Within r2SCAN meta-GGA, ZrVN<sub>2</sub> (P3m1, trigonal) (biaxial ε<sub>∥</sub> = +1%, (0001) plane) is found to have a density of states within about 0.4 eV of the Fermi level of 0.582 states/eV per atom, an energy relative to the unstrained cell of 2.691 meV/atom and a mean in-plane stress, positive in tension of 4.314 GPa.
Within HSE06 hybrid DFT, Pu<sub>3</sub>Pb (P4mm, tetragonal) is found to have a density of states within about 0.4 eV of the Fermi level of 0.716 states/eV per atom and a largest spin moment on one atom of 5.298 μB.
ordered Zr<sub>0.75</sub>Ti<sub>0.25</sub>Sb (P-3m1, trigonal) was studied in mBEEF, where its density of states within about 0.4 eV of the Fermi level equals 0.568 states/eV per atom.
Mo<sub>16</sub>AgAu (C2/m, monoclinic) was studied in HSE06 hybrid DFT, where its density of states within about 0.4 eV of the Fermi level equals 0.662 states/eV per atom.
Within r2SCAN meta-GGA, WMo2TaO8 (P2/m) (+2.25% shear strain between [100] and [001]) is found to have a density of states within about 0.4 eV of the Fermi level of 0.421 states/eV per atom, an energy relative to the unstrained cell of 5.558 meV/atom and a shear stress of 7.068 GPa.
Within r²SCAN+rVV10, Mo<sub>2</sub>FePt<sub>9</sub> (P4/mmm, tetragonal) is found to have a density of states within about 0.4 eV of the Fermi level of 0.928 states/eV per atom, a spin polarisation near the Fermi level of 6.46 % and a largest spin moment on one atom of 3.610 μB.
Fe<sub>3</sub>Pt<sub>12</sub>Al (P4/mmm, tetragonal) was studied in HSE06 hybrid DFT (remark: not the ground state), where its density of states within about 0.4 eV of the Fermi level equals 0.359 states/eV per atom, its spin polarisation near the Fermi level equals -2.74 % and its largest spin moment on one atom equals 3.842 μB.
HfCuPb (Pnma, orthorhombic) (biaxial ε<sub>∥</sub> = +1%, (100) plane) was studied in r2SCAN meta-GGA, where its density of states within about 0.4 eV of the Fermi level equals 0.493 states/eV per atom, its energy relative to the unstrained cell equals 1.633 meV/atom and its mean in-plane stress, positive in tension equals 1.427 GPa.
Sr<sub>2</sub>NiTaO<sub>6</sub> (Fm-3m, cubic) (ferromagnetic (001) sheets with alternating magnetization) was studied in r2SCAN meta-GGA, where its density of states within about 0.4 eV of the Fermi level equals 0.147 states/eV per atom, its largest spin moment on one atom equals 1.025 μB and its energy relative to the ferromagnetic start equals -1.47 meV per Ni atom.
CuCrTe<sub>2</sub> (Cm, monoclinic) was studied in DFT-LDA (remark: not the ground state), where its density of states within about 0.4 eV of the Fermi level equals 0.410 states/eV per atom and its largest spin moment on one atom equals 2.991 μB.
Within r2SCAN meta-GGA, CaZrN2 (P4/mmm) (P2/m order with 67% unlike pairs) is found to have a density of states within about 0.4 eV of the Fermi level of 0.140 states/eV per atom and an energy relative to the R-3m order of 264.4 meV/atom.
Within r2SCAN meta-GGA, Sr<sub>4</sub>PdCuZn<sub>2</sub> (P-6, hexagonal) (remark: doubtful) is found to have a density of states within about 0.4 eV of the Fermi level of 0.690 states/eV per atom and an energy relative to the P-6m2 order of 0.585 meV/atom.
Within r2SCAN meta-GGA, TiNiAl<sub>6</sub> (C2, monoclinic) (-0.8% strain applied along the [100] axis) is found to have a density of states within about 0.4 eV of the Fermi level of 0.381 states/eV per atom, an energy relative to the unstrained cell of 0.502 meV/atom and a uniaxial stress, positive in tension of -1.397 GPa.
Within LAK, CoRh3Bi4P4 (P1) is found to have a density of states within about 0.4 eV of the Fermi level of 0.196 states/eV per atom.
Within WC, PbSn4HgSe6 (P2/m) is found to have a density of states within about 0.4 eV of the Fermi level of 0.209 states/eV per atom.
Within optB86b-vdW, PuIn<sub>2</sub> (Cmmm, orthorhombic) (remark: not the ground state) is found to have a density of states within about 0.4 eV of the Fermi level of 2.428 states/eV per atom and a largest spin moment on one atom of 5.195 μB.
Within DFT (PBEsol), TaTiPtAl<sub>3</sub> (P-3m1, trigonal) (P-3m1-type order, 25% pairs of dissimilar atoms) is found to have a density of states within about 0.4 eV of the Fermi level of 0.673 states/eV per atom and an energy relative to the P63mc order of -9.601 meV/atom.
Within DFT (PBEsol), LiBa<sub>2</sub>PtO<sub>6</sub> (P4/mmm, tetragonal) (P4/mmm-type order, 33% pairs of dissimilar atoms) is found to have a density of states within about 0.4 eV of the Fermi level of 0.883 states/eV per atom and an energy relative to the Fm-3m order of 244.0 meV/atom.
ordered Hf<sub>0.75</sub>Ti<sub>0.25</sub>RhAs (Pm, monoclinic) (at the lattice parameters of Hf<sub>3</sub>TiRh<sub>4</sub>Si<sub>4</sub>) was studied in r²SCAN+SOC (remark: doubtful: the average over energy may be far from the value at the Fermi level itself, and can even change the other way), where its density of states within about 0.4 eV of the Fermi level equals 0.266 states/eV per atom.
Within HSE06 hybrid DFT, SrCaPd2CuGe3 (P1) is found to have a density of states within about 0.4 eV of the Fermi level of 0.395 states/eV per atom.
Within HSE06+D3(BJ), NbPtS<sub>2</sub>TeSe (P1, triclinic) (P1-type order, 80% pairs of dissimilar atoms) is found to have a density of states within about 0.4 eV of the Fermi level of 0.362 states/eV per atom.
Zr<sub>4</sub>Ti<sub>4</sub>Ag<sub>3</sub>Hg (I4mm, tetragonal) was studied in rVV10, where its density of states within about 0.4 eV of the Fermi level equals 0.967 states/eV per atom.
TiFe<sub>2</sub>In (P4/mmm, tetragonal) (moments aligned in the same direction) was studied in r2SCAN meta-GGA, where its density of states within about 0.4 eV of the Fermi level equals 0.689 states/eV per atom, its spin polarisation near the Fermi level equals -32.87 % and its largest spin moment on one atom equals 2.619 μB.
Within r2SCAN meta-GGA, TiVNi2Si4 (P4/mmm) (P4/mmm order with 33% unlike pairs) is found to have a density of states within about 0.4 eV of the Fermi level of 0.504 states/eV per atom, a spin polarisation near the Fermi level of 11.23 % and a largest spin moment on one atom of 1.008 μB.
Within DFT-LDA, Pb3SnCd2Te6 (P3m1) is found to have a density of states within about 0.4 eV of the Fermi level of 0.165 states/eV per atom.
Ag3Te6BrCl2 (P1) (at 3 GPa) was studied in HSE03 (remark: doubtful: the average over energy may be far from the value at the Fermi level itself, and can even change the other way), where its density of states within about 0.4 eV of the Fermi level equals 0.181 states/eV per atom.
Within rev-vdW-DF2, Ga<sub>3</sub>B<sub>5</sub>N<sub>6</sub>Sb<sub>2</sub> (Pm, monoclinic) is found to have a density of states within about 0.4 eV of the Fermi level of 0.149 states/eV per atom.
Sn<sub>2</sub>Si<sub>4</sub>C<sub>3</sub>Ge<sub>3</sub> (Pmm2, orthorhombic) (biaxial ε<sub>∥</sub> = -2%, (010) plane) was studied in BEEF-vdW, where its density of states within about 0.4 eV of the Fermi level equals 0.069 states/eV per atom.
ZrMn<sub>6</sub>GaPb<sub>5</sub> (P-6m2, hexagonal) was studied in HSE06 hybrid DFT (remark: not the ground state), where its density of states within about 0.4 eV of the Fermi level equals 0.383 states/eV per atom, its spin polarisation near the Fermi level equals -18.56 % and its largest spin moment on one atom equals 4.310 μB.
Within MS-PBEl, Hf<sub>4</sub>AlC<sub>3</sub> (P6<sub>3</sub>/mmc, hexagonal) (biaxial ε<sub>∥</sub> = -1%, (11-20) plane) is found to have a density of states within about 0.4 eV of the Fermi level of 0.214 states/eV per atom.
Within vdW-DF-C09, Ir2Rh4Al3Ga3 (Pmmm) (+2.4% uniaxial strain along [100]) (remark: doubtful: the average over energy may be far from the value at the Fermi level itself, and can even change the other way) is found to have a density of states within about 0.4 eV of the Fermi level of 0.343 states/eV per atom.
Within r²SCAN+rVV10+SOC, SrAl<sub>6</sub>Zn<sub>4</sub> (P-6m2, hexagonal) (remark: doubtful) is found to have a density of states within about 0.4 eV of the Fermi level of 0.336 states/eV per atom.